Formula	Theory	Remark	Substitution energy (Ga taken from gaseous GaH3 minus 3/2 H2, Mo returned to solid Mo) [eV]
substitutional Ga at a site 1.4 Å below the Mo(100) surface	BEEF-vdW on rescaled rev-vdW-DF2 geometries	the same calculation in rev-vdW-DF2 missed its lab check on pure metals	-1.00